Simulation summary

Q: What does HSE06 on r²SCAN geometries give for an In atom (with a share of the trapped electrons; neighbours O at 2.13, 2.13 and 2.14 Å; nearest metal In at 2.76 Å; 3.46 Å from the defect) at interstitial H (charge -1; as a hydroxyl; nearest metals Zn at 2.4 Å, Zn at 2.4 Å, Ga at 3.1 Å, In at 3.4 Å and Ga at 3.4 Å) in amorphous oxide with a metal composition of In:Ga:Zn = 1:1:4 (remark: such values missed their lab check, which had only other elements; a learned potential made the glass; metals trap two of the electrons, and in HSE06 such forms are almost never as stable as charge +1)?
A: The quadrupole coupling constant C_Q of ¹¹⁵In is -384 MHz and the electric field gradient asymmetry parameter is 0.38.